{"compound": "dissociation of adsorbed HCOOH into adsorbed HCOO and H on CO-precovered Mo(110) (10.7 CO per nm²)", "system": "1.12 nm² cell", "method": "harmonic transition-state theory on rev-vdW-DF2", "remark": "this method missed its lab check on clean surfaces' barriers; any barrier to entering the layer is left out", "log10(s_r) at 300 °C, with s_r the reactive sticking coefficient without blocking by the layer": -4.6}
{"compound": "hydroxylated α-cristobalite SiO2(101) (single silanols, 4.9 OH/nm²)", "system": "reaction O-Zr(NEtMe)3* + N2H4 → O-Zr(NEtMe)2(NHNH2)* + HNEtMe (co-reactant's ligand exchange; following O-H* + Zr(NEtMe)4 → O-Zr(NEtMe)3* + HNEtMe; the grafted Zr is bonded to one O and one OH of the surface), 1.63 nm² cell", "method": "r2SCAN+rVV10", "remark": "other bonds change too", "zero-point energy correction to the reaction energy (separated reactants to separated products) [eV]": 0.06}